Compound, Space group, Theory, Calculated smallest direct gap [eV]
Ge2N2O, Cmc21, PBE+D3(BJ), 3.012